Calculated properties

(2,4-dimethylpentadienyl)(ethylcyclopentadienyl)ruthenium adsorbed on a full inhibitor layer of acetic acid (bound by AcOH + NH2* → C2H3O2* + NH3; 4.3 per nm²), less one molecule per cell, on amorphous Si3N4 film surface with NH2 and NH site densities of 4.3 and 4.3 nm⁻², respectively (surface cell area 1.16 nm²) was studied in rev-vdW-DF2//r2SCAN+rVV10 (remark: not checked against measurements; one patch of a glass that a learned potential made; the slab has a lower form), where its molecular adsorption energy (negative if bound) equals -0.91 eV.